Relaxed structures from a DFT study of an O vacancy near the interface of SiO2 on the polar faces of 4H-SiC

They can include metastable forms and reference structures, such as a clean host or a free molecule. Learned potentials proposed many of the starting structures, and made any amorphous part.

A reaction's end (C91H10O63Si120), relaxed in r2SCAN:
284
Lattice="11.0972 0 0 -0.4268 11.089 0 -0.8096 0.6209 25.9901" pbc="T T T"
C 4.047 4.627 0.497
C 4.925 1.624 0.636
C 3.15 7.617 0.611
C 7.943 1.033 0.744
C 1.871 2.379 0.749
C 0.95 5.295 0.719
C 6.143 6.859 0.689
C 8.265 9.022 0.697
C 2.304 10.558 0.746
C 10.834 0.111 0.758
C 9.99 3.052 0.796
C 7.019 3.886 0.776
C 9.162 6.066 0.824
C 0.168 8.286 0.793
C 5.286 9.809 0.778
Si 3.615 2.89 1.223
Si 2.736 5.845 1.158
Si 6.581 2.171 1.349
Si 5.723 5.126 1.288
Si 4.859 8.079 1.322
Si 1.881 8.815 1.331
Si 7.017 10.315 1.267
Si 1.446 0.658 1.371
Si 0.589 3.574 1.379
Si 8.718 4.318 1.399
Si -0.241 6.583 1.432
Si 7.835 7.32 1.352
Si 9.97 9.498 1.371
Si 4.02 11.038 1.355
Si 9.617 1.36 1.498
C 2.738 5.841 3.115
C 6.582 2.151 3.234
C 3.61 2.895 3.153
C 5.716 5.111 3.188
C 7.861 7.319 3.232
C 4.864 8.069 3.207
C 1.894 8.804 3.221
C 7.022 10.309 3.187
C 4.023 11.034 3.234
C 1.458 0.667 3.251
C 9.59 1.386 3.33
C 0.608 3.607 3.256
C 8.722 4.356 3.266
C -0.233 6.571 3.283
C 9.989 9.52 3.252
Si 3.175 1.177 3.85
Si 5.298 3.386 3.838
Si 2.331 4.124 3.814
Si 4.436 6.34 3.817
Si 1.486 7.071 3.844
Si 6.578 8.57 3.833
Si 6.159 0.428 3.856
Si 0.201 1.894 3.916
Si 8.287 2.631 3.89
Si 10.435 4.843 3.889
Si 7.425 5.595 3.854
Si 9.57 7.804 3.884
Si 3.595 9.305 3.858
Si 0.609 10.025 3.873
Si 8.715 10.748 3.895
C 6.162 0.419 5.749
C 5.305 3.383 5.738
C 2.337 4.127 5.727
C 7.433 5.598 5.743
C 4.446 6.345 5.722
C 1.487 7.075 5.741
C 6.581 8.567 5.732
C 3.178 1.175 5.753
C 0.195 1.899 5.79
C 8.29 2.633 5.768
C 10.437 4.851 5.766
C 9.577 7.809 5.766
C 3.6 9.305 5.753
C 0.615 10.031 5.768
C 8.717 10.755 5.775
Si 1.476 0.67 6.4
Si 9.573 1.397 6.383
Si 6.578 2.14 6.375
Si 3.606 2.895 6.383
Si 0.635 3.631 6.378
Si 8.721 4.364 6.371
Si 5.721 5.113 6.359
Si 2.756 5.846 6.379
Si -0.222 6.581 6.369
Si 7.857 7.33 6.361
Si 4.877 8.069 6.368
Si 1.901 8.8 6.386
Si 10.004 9.533 6.396
Si 7.008 10.279 6.393
Si 4.03 11.028 6.386
C 8.728 4.365 8.246
C 5.722 5.118 8.242
C -0.215 6.588 8.244
C 7.858 7.339 8.236
C 1.478 0.675 8.289
C 9.575 1.398 8.254
C 6.577 2.134 8.257
C 3.611 2.891 8.283
C 0.643 3.635 8.255
C 2.756 5.848 8.278
C 4.883 8.069 8.264
C 1.905 8.803 8.277
C 10.009 9.541 8.279
C 7.01 10.286 8.283
C 4.032 11.026 8.283
Si 10.038 3.115 8.848
Si 6.99 3.865 8.837
Si 9.16 6.123 8.827
Si 7.872 0.925 8.912
Si 4.88 1.657 8.939
Si 1.908 2.408 8.925
Si 4.031 4.614 8.919
Si 1.051 5.354 8.912
Si 6.161 6.838 8.89
Si 3.186 7.572 8.919
Si 0.197 8.308 8.902
Si 8.294 9.053 8.902
Si 5.305 9.79 8.922
Si 2.331 10.529 8.918
Si -0.665 11.273 8.906
C 10.053 3.109 10.706
C 6.985 3.858 10.688
C 9.163 6.132 10.676
C 7.88 0.933 10.819
C 1.908 2.418 10.83
C 4.038 4.616 10.827
C 1.053 5.355 10.823
C 6.167 6.838 10.788
C 3.193 7.576 10.826
C 0.196 8.305 10.793
C 8.296 9.055 10.796
C 5.309 9.791 10.827
C 2.331 10.532 10.808
C -0.665 11.285 10.795
C 4.881 1.657 10.869
Si 8.733 4.367 11.102
Si 1.475 0.684 11.414
Si 9.591 1.441 11.446
Si 6.608 2.172 11.45
Si 5.772 5.101 11.396
Si -0.256 6.573 11.406
Si 7.883 7.31 11.394
Si 1.898 8.808 11.43
Si 10.016 9.555 11.396
Si 7.02 10.291 11.436
Si 3.601 2.906 11.504
Si 0.606 3.634 11.46
Si 2.767 5.852 11.464
Si 4.902 8.066 11.47
Si 4.026 11.006 11.491
C 8.743 4.356 12.825
C 1.483 0.687 13.268
C 5.819 5.087 13.277
C -0.284 6.55 13.312
C 7.903 7.284 13.292
C 1.881 8.807 13.309
C 10.02 9.576 13.261
C 7.025 10.296 13.319
C 9.594 1.475 13.411
C 6.626 2.187 13.378
C 0.571 3.643 13.41
C 2.79 5.868 13.373
C 4.923 8.059 13.415
C 4.03 10.988 13.424
C 3.586 2.923 13.466
Si 7.64 5.448 13.806
Si 8.363 2.891 13.878
Si 10.198 4.804 13.858
Si 4.563 6.302 13.943
Si 1.425 7.081 13.912
Si 9.598 7.837 13.855
Si 0.618 10.061 13.898
Si 8.736 10.809 13.904
Si 6.185 0.444 13.977
Si 3.166 1.151 13.982
Si 0.234 1.891 13.999
Si 5.351 3.415 13.962
Si 2.256 4.199 14.048
Si 6.665 8.545 13.96
Si 3.563 9.219 14.046
C 8.717 4.411 15.147
H 1.268 7.146 15.362
O 9.537 8.005 15.485
O 0.658 10.232 15.546
O 8.733 10.588 15.535
O 6.127 0.48 15.6
O 2.962 1.018 15.615
O 0.455 1.701 15.639
O 5.511 3.606 15.596
O 4.811 6.149 15.577
O 6.987 8.613 15.593
O 2.035 4.47 15.671
O 3.346 8.915 15.664
Si 8.485 9.087 16.1
Si 1.506 0.577 16.226
H 8.698 4.433 16.229
Si 5.205 4.887 16.538
Si 2.425 5.102 17.117
O 2.447 6.724 17.133
Si 3.104 8.215 17.121
Si 6.293 0.761 17.169
O 7.603 1.679 17.399
O 3.912 4.567 17.451
O 6.333 5.188 17.646
O 8.719 9.095 17.675
O 1.645 0.428 17.84
O 4.999 1.558 17.75
O 4.568 8.137 17.8
O 6.041 10.403 17.887
O 10.083 1.272 18.081
O 8.762 6.46 18.113
O 2.123 9.103 18.061
O 1.523 4.503 18.32
O 9.017 3.696 18.38
H -0.202 1.533 18.527
Si 8.75 2.087 18.456
Si 8.396 7.917 18.723
Si 5.585 9.05 18.651
Si 1.498 10.316 18.929
Si 8.928 5.147 19.082
O 6.829 8.101 19.07
Si 4.635 2.24 19.18
O 3.061 2.591 19.305
Si 6.092 5.001 19.275
O 5.57 3.495 19.529
O 0.077 9.992 19.627
Si 1.889 3.645 19.656
H 5.146 5.965 19.829
O 8.24 1.646 19.939
O -0.782 5.393 19.884
O 7.557 5.161 19.969
O 9.353 8.121 20.013
O 4.84 9.505 19.998
H -0.558 6.313 20.054
O 0.548 2.86 20.163
O 2.513 10.671 20.163
O 5.025 1.121 20.274
Si 10.066 9.431 20.66
Si 4.069 10.742 20.669
O 2.407 4.586 20.891
O 8.857 10.458 20.969
Si 8.724 0.867 21.271
H 9.405 3.832 21.26
Si -0.453 3.103 21.46
O 10.061 1.621 21.84
O 0.951 6.538 21.787
O -0.269 8.911 21.995
O 7.4 0.812 22.232
Si 1.603 5.101 22.204
O 4.514 10.645 22.225
O 0.471 3.954 22.532
Si 0.158 7.561 22.76
Si 5.627 11.488 23.068
O 9.903 6.766 23.206
O 2.487 5.439 23.522
O 5.231 1.569 23.794
O 1.131 7.888 24.014
O 8.764 4.46 24.116
O 4.139 3.693 24.229
O 9.743 2.071 24.348
O 5.049 5.995 24.295
O 3.917 8.188 24.258
O 6.662 8.247 24.267
O 2.34 10.101 24.313
O 8.683 10.401 24.319
O 6.124 10.642 24.341
O -0.02 11.267 24.326
O 2.635 1.572 24.351
Si 9.534 5.866 24.487
Si 3.665 5.158 24.605
Si 4.091 2.19 24.736
Si 2.417 8.55 24.75
Si 5.302 7.515 24.81
Si 7.302 9.669 24.837
Si 1.484 11.323 24.893
Si 9.612 11.649 24.882
Si 8.754 3.132 25.072
O 7.414 2.138 25.335
O -0.136 5.662 25.279
O 8.509 6.769 25.364
H 0.978 3.012 25.644
H 6.243 4.496 25.671
H -0.665 8.861 25.687
H 4.445 10.441 25.675

A reaction's end (C91H10O63Si120), relaxed in r2SCAN:
284
Lattice="11.0972 0 0 -0.4268 11.089 0 -0.8096 0.6209 25.9901" pbc="T T T"
C 4.038 4.647 0.485
C 4.92 1.647 0.636
C 3.161 7.645 0.624
C 10.837 0.125 0.749
C 7.949 1.056 0.723
C 0.959 5.314 0.717
C 6.142 6.871 0.693
C 8.264 9.039 0.699
C 1.871 2.393 0.752
C 10.003 3.062 0.771
C 7.018 3.902 0.759
C 9.174 6.082 0.791
C 0.173 8.302 0.794
C 5.293 9.828 0.779
C 2.304 10.578 0.752
Si 3.611 2.909 1.224
Si 2.739 5.867 1.16
Si 6.584 2.187 1.336
Si 5.72 5.136 1.278
Si 7.843 7.329 1.341
Si 4.865 8.099 1.332
Si 1.884 8.834 1.337
Si 7.021 10.335 1.266
Si 1.444 0.674 1.374
Si 0.593 3.591 1.374
Si 8.727 4.33 1.369
Si -0.237 6.597 1.423
Si 9.974 9.512 1.368
Si 4.022 11.056 1.355
Si 9.621 1.378 1.482
C 2.742 5.851 3.116
C 6.586 2.158 3.224
C 3.61 2.905 3.153
C 8.727 4.364 3.246
C 5.717 5.117 3.182
C 7.867 7.325 3.224
C 4.87 8.079 3.213
C 1.897 8.814 3.225
C 9.992 9.529 3.25
C 7.026 10.319 3.185
C 4.026 11.044 3.234
C 1.458 0.676 3.254
C 9.593 1.395 3.319
C 0.609 3.616 3.253
C -0.23 6.579 3.277
Si 5.301 3.392 3.834
Si 2.331 4.132 3.813
Si 7.429 5.599 3.844
Si 4.44 6.346 3.817
Si 1.488 7.079 3.843
Si 6.585 8.577 3.831
Si 6.163 0.436 3.855
Si 3.176 1.185 3.85
Si 0.201 1.902 3.914
Si 8.29 2.64 3.879
Si 10.436 4.851 3.882
Si 9.574 7.81 3.88
Si 3.598 9.314 3.86
Si 0.61 10.033 3.875
Si 8.719 10.758 3.891
C 6.165 0.419 5.748
C 5.308 3.382 5.737
C 2.338 4.127 5.727
C 7.437 5.597 5.737
C 4.449 6.345 5.722
C 1.488 7.075 5.741
C 6.586 8.567 5.731
C 3.178 1.175 5.754
C 0.195 1.899 5.789
C 8.292 2.634 5.762
C 10.437 4.852 5.762
C 9.58 7.809 5.764
C 3.603 9.306 5.755
C 0.616 10.032 5.77
C 8.72 10.757 5.773
Si 1.476 0.67 6.401
Si 9.574 1.397 6.384
Si 6.582 2.139 6.375
Si 3.608 2.894 6.382
Si 0.634 3.63 6.378
Si 8.723 4.362 6.369
Si 5.725 5.112 6.357
Si 2.758 5.845 6.378
Si -0.221 6.58 6.368
Si 7.861 7.328 6.36
Si 4.881 8.068 6.368
Si 1.903 8.799 6.387
Si 10.006 9.533 6.397
Si 7.011 10.28 6.393
Si 4.033 11.028 6.388
C 8.73 4.355 8.247
C 5.726 5.11 8.242
C -0.214 6.581 8.246
C 7.861 7.331 8.237
C 1.477 0.669 8.291
C 9.575 1.39 8.258
C 6.581 2.125 8.259
C 3.612 2.885 8.283
C 0.642 3.627 8.257
C 2.758 5.841 8.277
C 4.886 8.063 8.264
C 1.906 8.796 8.278
C 10.009 9.534 8.282
C 7.013 10.278 8.286
C 4.034 11.019 8.286
Si 6.992 3.856 8.841
Si 9.161 6.111 8.83
Si 7.873 0.915 8.921
Si 4.883 1.65 8.94
Si 1.909 2.399 8.925
Si 10.038 3.103 8.855
Si 4.033 4.607 8.918
Si 1.053 5.344 8.911
Si 6.163 6.829 8.891
Si 3.188 7.564 8.918
Si 0.197 8.3 8.904
Si 8.296 9.044 8.908
Si 5.309 9.782 8.925
Si 2.331 10.521 8.917
Si -0.666 11.264 8.912
C 10.052 3.086 10.718
C 6.987 3.841 10.693
C 9.164 6.111 10.679
C 7.88 0.915 10.835
C 1.909 2.403 10.832
C 4.04 4.604 10.825
C 1.055 5.336 10.822
C 6.168 6.823 10.789
C 3.195 7.563 10.825
C 0.195 8.29 10.796
C 8.298 9.039 10.804
C 5.313 9.778 10.832
C 2.329 10.519 10.806
C -0.667 11.268 10.806
C 4.883 1.645 10.869
Si 8.734 4.346 11.113
Si 1.474 0.669 11.417
Si 5.773 5.085 11.397
Si -0.254 6.553 11.402
Si 7.884 7.291 11.396
Si 1.899 8.793 11.427
Si 10.015 9.536 11.41
Si 9.588 1.415 11.469
Si 6.607 2.156 11.461
Si 3.604 2.895 11.502
Si 0.606 3.615 11.463
Si 2.769 5.838 11.461
Si 4.904 8.053 11.472
Si 7.024 10.271 11.458
Si 4.025 10.992 11.484
C 8.743 4.324 12.838
C 1.48 0.667 13.274
C 5.82 5.068 13.279
C -0.278 6.52 13.3
C 7.906 7.258 13.29
C 1.885 8.787 13.303
C 10.022 9.545 13.282
C 6.622 2.163 13.397
C 0.57 3.615 13.419
C 2.791 5.85 13.369
C 4.925 8.044 13.417
C 7.026 10.265 13.352
C 4.024 10.972 13.405
C 9.586 1.433 13.459
C 3.587 2.91 13.461
Si 7.641 5.426 13.811
Si 8.359 2.867 13.901
Si 10.2 4.782 13.863
Si 4.564 6.288 13.94
Si 1.425 7.062 13.905
Si 9.603 7.797 13.854
Si 0.624 10.035 13.899
Si 6.171 0.414 13.983
Si 3.168 1.139 13.966
Si 0.231 1.863 14.008
Si 5.349 3.4 13.973
Si 2.256 4.184 14.045
Si 6.669 8.508 13.984
Si 3.564 9.209 14.042
Si 8.734 10.751 13.972
C 8.723 4.399 15.164
H 1.256 7.137 15.35
O 9.554 7.9 15.484
O 0.685 10.205 15.546
O 6.048 0.408 15.599
O 2.969 1.026 15.599
O 5.5 3.603 15.607
O 4.827 6.153 15.57
O 6.997 8.516 15.617
O 8.741 10.456 15.604
O 0.44 1.651 15.67
O 2.022 4.466 15.662
O 3.346 8.95 15.664
Si 1.548 0.539 16.233
Si 8.498 8.936 16.171
H 8.705 4.441 16.25
Si 5.211 4.898 16.539
H 10.375 1.64 17.079
Si 2.421 5.139 17.09
O 2.461 6.752 17.075
Si 3.092 8.248 17.121
Si 6.207 0.707 17.167
O 7.39 1.798 17.331
O 3.898 4.585 17.429
O 6.332 5.222 17.658
O 8.781 8.791 17.73
O 4.835 1.34 17.782
O 4.546 8.177 17.812
O 1.249 11.498 17.833
O 9.954 1.373 17.908
O 6.134 10.365 17.867
O 2.077 9.086 18.066
O 1.498 4.605 18.302
Si 8.602 2.102 18.364
O 8.85 3.714 18.499
Si 5.616 9.035 18.654
Si 1.481 10.312 18.944
O 9.03 6.413 18.991
Si 8.408 7.922 19.049
Si 4.486 2.159 19.146
O 6.788 7.998 19.067
O 2.925 2.581 19.282
Si 5.967 4.928 19.25
O 5.435 3.417 19.352
Si 1.826 3.711 19.626
Si 8.844 4.91 19.638
O 0.059 10.055 19.653
O 8.127 1.417 19.757
H 4.997 5.883 19.782
O 4.902 9.562 19.992
O 0.409 3.09 20.112
O 7.302 4.928 20.166
O 2.513 10.608 20.179
O 4.903 1.162 20.341
O 9.015 8.707 20.307
Si 4.06 10.735 20.688
Si 10.089 9.777 20.834
O 2.373 4.653 20.861
Si -0.726 3.764 21.1
Si 8.636 1.216 21.271
O 9.291 11.093 21.346
O 9.405 2.593 21.677
O 1.087 6.811 21.717
H 6.811 6.121 21.94
O 7.484 6.803 21.985
Si 1.566 5.305 22.112
O -0.226 9.108 22.092
O 7.326 0.944 22.209
O 4.522 10.634 22.24
O 0.188 4.428 22.306
H 7.233 7.375 22.717
Si 0.215 7.714 22.748
Si 5.605 11.528 23.067
O 10.014 6.849 23.208
O 2.43 5.448 23.486
O 5.185 1.571 23.817
O 1.159 7.955 24.046
O 8.824 4.492 24.095
O 4.12 3.725 24.216
O 9.746 2.049 24.291
O 5.006 6.033 24.266
O 3.931 8.247 24.267
O 6.652 8.268 24.283
O 2.384 10.165 24.334
O 8.698 10.387 24.327
O 6.152 10.678 24.318
O -0.014 11.259 24.326
O 2.59 1.63 24.368
Si 9.594 5.911 24.446
Si 3.618 5.186 24.574
Si 4.058 2.227 24.741
Si 5.283 7.536 24.825
Si 2.438 8.612 24.772
Si 7.306 9.698 24.844
Si 1.482 11.357 24.902
Si 9.618 11.647 24.873
Si 8.789 3.145 25.029
O 7.434 2.16 25.313
O -0.102 5.673 25.279
O 8.552 6.801 25.332
H 0.978 3.024 25.648
H 6.234 4.505 25.654
H -0.654 8.877 25.688
H 4.452 10.46 25.677

A reaction's end (C91H10O63Si120), relaxed in r2SCAN:
284
Lattice="11.0972 0 0 -0.4268 11.089 0 -0.8096 0.6209 25.9901" pbc="T T T"
C 4.068 4.63 0.514
C 4.935 1.629 0.64
C 3.17 7.617 0.622
C 7.962 1.036 0.734
C 0.974 5.297 0.723
C 6.159 6.86 0.697
C 8.277 9.026 0.694
C 2.319 10.554 0.749
C 10.853 0.107 0.758
C 1.889 2.378 0.752
C 10.014 3.049 0.78
C 7.035 3.885 0.775
C 9.185 6.065 0.806
C 0.184 8.285 0.795
C 5.304 9.811 0.775
Si 3.629 2.892 1.232
Si 2.757 5.847 1.17
Si 6.597 2.17 1.344
Si 5.743 5.127 1.297
Si 7.855 7.32 1.345
Si 4.878 8.081 1.327
Si 1.896 8.814 1.336
Si 7.033 10.317 1.266
Si 1.462 0.657 1.372
Si 0.608 3.574 1.377
Si 8.739 4.315 1.386
Si -0.223 6.582 1.429
Si 9.983 9.496 1.371
Si 4.035 11.038 1.355
Si 9.634 1.36 1.491
C 2.751 5.839 3.122
C 6.595 2.147 3.23
C 3.621 2.893 3.159
C 5.731 5.109 3.194
C 7.877 7.316 3.228
C 4.878 8.068 3.211
C 1.905 8.801 3.225
C 7.034 10.308 3.186
C 4.035 11.032 3.234
C 1.469 0.665 3.253
C 9.603 1.385 3.325
C 0.62 3.605 3.255
C 8.737 4.354 3.257
C -0.221 6.568 3.282
C 10 9.518 3.252
Si 5.31 3.383 3.839
Si 2.342 4.121 3.818
Si 4.449 6.338 3.821
Si 1.497 7.069 3.847
Si 6.592 8.567 3.832
Si 6.171 0.425 3.856
Si 3.185 1.174 3.852
Si 0.211 1.892 3.915
Si 8.299 2.629 3.885
Si 10.446 4.841 3.887
Si 7.44 5.592 3.852
Si 9.582 7.801 3.884
Si 3.607 9.303 3.86
Si 0.619 10.023 3.875
Si 8.726 10.747 3.893
C 6.169 0.414 5.748
C 5.312 3.378 5.74
C 2.343 4.123 5.729
C 7.442 5.593 5.742
C 4.453 6.341 5.724
C 1.493 7.071 5.743
C 6.589 8.562 5.731
C 3.184 1.17 5.755
C 0.201 1.895 5.79
C 8.297 2.629 5.765
C 10.443 4.847 5.765
C 9.585 7.805 5.766
C 3.607 9.301 5.755
C 0.621 10.027 5.77
C 8.724 10.752 5.774
Si 1.481 0.666 6.401
Si 9.579 1.393 6.384
Si 6.585 2.135 6.375
Si 3.612 2.89 6.384
Si 0.64 3.627 6.38
Si 8.728 4.359 6.371
Si 5.729 5.109 6.359
Si 2.761 5.842 6.38
Si -0.216 6.576 6.37
Si 7.864 7.325 6.361
Si 4.883 8.065 6.369
Si 1.907 8.796 6.388
Si 10.01 9.529 6.397
Si 7.015 10.275 6.392
Si 4.036 11.024 6.388
C 8.731 4.358 8.247
C 5.725 5.112 8.242
C -0.213 6.582 8.247
C 7.861 7.333 8.236
C 1.478 0.67 8.291
C 9.576 1.391 8.255
C 6.58 2.127 8.257
C 3.611 2.886 8.283
C 0.644 3.629 8.258
C 2.757 5.842 8.279
C 4.884 8.064 8.264
C 1.905 8.797 8.278
C 10.01 9.535 8.281
C 7.013 10.279 8.283
C 4.033 11.021 8.284
Si 6.991 3.858 8.837
Si 9.161 6.116 8.829
Si 7.873 0.918 8.914
Si 4.88 1.652 8.938
Si 1.908 2.402 8.928
Si 10.039 3.106 8.851
Si 4.031 4.609 8.919
Si 1.051 5.347 8.915
Si 6.163 6.832 8.889
Si 3.187 7.566 8.919
Si 0.196 8.301 8.905
Si 8.295 9.046 8.905
Si 5.307 9.784 8.921
Si 2.33 10.523 8.917
Si -0.665 11.266 8.91
C 10.05 3.096 10.712
C 6.982 3.849 10.686
C 9.16 6.123 10.677
C 7.876 0.923 10.823
C 1.905 2.411 10.835
C 4.033 4.611 10.826
C 1.048 5.345 10.828
C 6.163 6.832 10.785
C 3.189 7.568 10.825
C 0.19 8.296 10.796
C 8.293 9.047 10.799
C 5.306 9.785 10.825
C 2.323 10.525 10.805
C -0.67 11.274 10.802
C 4.875 1.652 10.866
Si 8.731 4.356 11.101
Si 1.469 0.676 11.417
Si 6.601 2.163 11.448
Si 5.766 5.094 11.388
Si -0.262 6.563 11.41
Si 7.878 7.302 11.395
Si 1.893 8.8 11.427
Si 10.01 9.543 11.406
Si 7.017 10.281 11.443
Si 9.585 1.426 11.454
Si 3.599 2.903 11.508
Si 0.601 3.624 11.466
Si 2.761 5.845 11.467
Si 4.898 8.061 11.468
Si 4.018 11 11.481
C 8.739 4.342 12.824
C 1.472 0.679 13.274
C 5.809 5.081 13.263
C -0.293 6.537 13.317
C 7.894 7.274 13.294
C 1.873 8.798 13.301
C 10.011 9.56 13.277
C 7.016 10.282 13.33
C 9.58 1.454 13.431
C 6.613 2.174 13.376
C 0.561 3.628 13.424
C 2.78 5.861 13.377
C 4.914 8.057 13.408
C 4.014 10.982 13.401
C 3.582 2.924 13.476
Si 7.622 5.439 13.789
Si 8.343 2.874 13.869
Si 10.188 4.793 13.865
Si 4.557 6.3 13.935
Si 1.416 7.075 13.915
Si 9.587 7.82 13.87
Si 0.613 10.047 13.897
Si 8.723 10.782 13.937
Si 6.162 0.428 13.966
Si 3.16 1.149 13.972
Si 0.22 1.875 14.002
Si 5.353 3.415 13.969
Si 6.654 8.531 13.971
Si 3.553 9.22 14.036
Si 2.244 4.198 14.067
C 8.676 4.394 15.127
H 1.254 7.154 15.362
O 9.518 7.962 15.503
O 0.665 10.214 15.545
O 6.044 0.434 15.581
O 2.951 1.028 15.604
O 5.567 3.632 15.592
O 4.829 6.165 15.558
O 6.973 8.582 15.603
O 8.725 10.537 15.571
O 0.419 1.66 15.663
O 1.987 4.481 15.684
O 3.327 8.954 15.653
Si 8.465 9.031 16.15
Si 1.523 0.549 16.232
H 8.603 4.403 16.21
Si 5.237 4.917 16.532
Si 6.216 0.759 17.142
H 10.396 1.787 17.119
Si 2.445 5.134 17.11
O 2.478 6.752 17.088
Si 3.098 8.253 17.114
O 7.464 1.768 17.292
O 3.918 4.536 17.374
O 4.893 1.487 17.742
O 6.311 5.297 17.668
O 8.703 8.999 17.722
O 4.564 8.188 17.77
O 1.212 11.51 17.833
O 6.057 10.427 17.882
O 10.023 1.603 17.993
O 2.118 9.117 18.076
Si 9.65 5.091 18.195
Si 8.581 2.191 18.385
O 1.623 4.621 18.398
O 8.605 3.814 18.535
O 8.764 6.447 18.512
Si 5.559 9.089 18.652
Si 8.346 7.943 18.904
Si 1.482 10.332 18.942
O 6.759 8.122 19.109
Si 4.61 2.242 19.154
O 3.043 2.604 19.331
Si 5.901 5.083 19.274
O 5.564 3.495 19.407
H 4.74 5.915 19.586
O 0.068 9.986 19.635
Si 1.95 3.718 19.702
O 8.14 1.482 19.777
O 4.789 9.553 19.978
O 0.548 3.056 20.196
O 9.144 8.402 20.227
O 2.483 10.717 20.179
O 5.012 1.163 20.285
H 7.818 4.947 20.43
O 7.001 5.461 20.389
Si 4.043 10.789 20.671
O 9.728 4.807 20.829
Si 10.081 9.602 20.767
O 2.496 4.62 20.962
Si 8.667 1.104 21.246
O 9.155 10.85 21.22
Si -0.473 3.532 21.367
H 9.724 5.588 21.4
O 9.63 2.328 21.73
O 1.031 6.635 21.766
O -0.236 8.99 22.058
O 7.36 0.916 22.208
Si 1.681 5.211 22.23
O 4.504 10.684 22.225
O 0.468 4.145 22.567
Si 0.202 7.617 22.755
Si 5.623 11.526 23.06
O 9.963 6.74 23.164
O 2.532 5.545 23.561
O 5.236 1.584 23.829
O 1.133 7.907 24.046
O 8.832 4.45 24.091
O 4.089 3.698 24.219
O 9.775 2.036 24.324
O 5.096 5.979 24.325
O 3.935 8.166 24.266
O 6.68 8.245 24.277
O 2.381 10.1 24.327
O 8.707 10.38 24.326
O 6.153 10.65 24.301
O 0.001 11.234 24.326
O 2.632 1.567 24.357
Si 9.587 5.863 24.475
Si 3.693 5.176 24.63
Si 4.079 2.201 24.745
Si 5.326 7.508 24.819
Si 2.441 8.547 24.764
Si 7.313 9.674 24.83
Si 1.502 11.309 24.896
Si 9.635 11.625 24.884
Si 8.797 3.115 25.048
O 7.448 2.135 25.324
O -0.093 5.671 25.279
O 8.551 6.763 25.343
H 1 3.01 25.646
H 6.256 4.497 25.67
H -0.646 8.862 25.69
H 4.463 10.442 25.673
